{"compound": "YMn2Ge2", "space_group": "I4/mmm", "method": "DFT-r2SCAN", "net moment [μB/atom]": 1.48}
{"compound": "Cd2Ge2P3Sb", "space_group": "C2", "method": "DFT-HSE06", "calculated band gap [eV]": 1.03}
{"compound": "cobalt iodide (CoI3)", "space_group": "R-3", "method": "r2SCAN+rVV10", "volume [Å³/atom]": 31.0}
{"compound": "Mg-Au-Zn-Al compound MgAu2ZnAl", "space_group": "P3m1", "method": "DFT-PBEsol", "lowest optical phonon at the zone centre (negative if imaginary) [cm⁻¹]": 72.94, "resistivity from phonons at 300 K (in the basal plane) [μΩ cm]": 7.773, "resistivity from phonons at 300 K (along c) [μΩ cm]": 8.502, "electron-phonon coupling constant λ": 0.274, "electrons' mean free path at 300 K [nm]": 18.33}